Computed values

compound & symmetry & system & method & result \\
\hline
CeGdSc2O6 & Pmc21 & - & r2SCAN+U & calculated density 6.25 g cm⁻³; decomposition energy ΔE$_{d}$ (compound minus competing phases) 3 meV per atom \\
Zr2V3F15 & P2/m & - & r2SCAN+U & maximum local magnetic moment 2.05 μ_B; μ_0M_s 0.00 T; energy of the lowest non-ferromagnetic order relative to the ferromagnetic state -6 meV per magnetic atom \\
As1 Na1 Pt1 & Pnma & - & DFT-r2SCAN & calculated density 8.84 g cm⁻³; atomisation energy per atom 3.75 eV atom⁻¹; DOS at the Fermi level 0.383 per eV per atom \\
MnAlOF5 & Pc & - & r2SCAN+U & formation energy -3.02 eV atom⁻¹ \\
Ba2 Br1 N1 & R$\bar{3}$m & - & DFT-HSE06 & magnetic moment per atom 0.00 μ_B/atom \\
B2 Be2 Hf1 Ta1 & P6$_{3}$/mmc & - & DFT-r2SCAN & modulus of rigidity 209 GPa; Young's modulus 475 GPa \\
Ba1 Ge4 Zn2 & I4/mmm & - & DFT-PBE & formation energy -0.17 eV atom⁻¹ \\
La1 O6 Ta2 & Cmmm & - & DFT-r2SCAN & magnetic moment per atom 0.00 μ_B/atom \\
Eu2 Ir1 Rh1 & Fm$\bar{3}$m & - & DFT-r2SCAN & formation energy -0.32 eV atom⁻¹ \\
Sb1 Si1 Zr1 & Cmcm & - & DFT-r2SCAN & magnetic moment per atom 0.00 μ_B/atom \\
Cl4 Cu1 K1 Li2 & I$\bar{4}$2m & - & r2SCAN+rVV10 & volume per atom 21.5 Å³ per atom \\
Th2BC2 & I4/mmm & no spin & DFT-r2SCAN & formation energy -0.45 eV atom⁻¹ \\
Te1 Ti3 & Pm$\bar{3}$n & - & DFT-r2SCAN & calculated density 6.45 g cm⁻³; decomposition energy ΔE$_{d}$ (compound minus competing phases) 58 meV per atom; atomisation energy per atom 4.45 eV atom⁻¹; DOS at the Fermi level 1.20 per eV per atom \\
ilmenite-type NaMnCl$_{3}$ & - & - & a test of r2SCAN+U's magnetic order (no splitting calculated) & average altermagnetic spin splitting (HSE06) 0.000 eV \\
TlBiO2Br & P4/mmm & - & DFT-HSE06 & calculated min. direct gap 2.86 eV \\
Li4NF & I41/a & - & DFT-HSE06 & magnetic moment per atom 0.00 μ_B/atom \\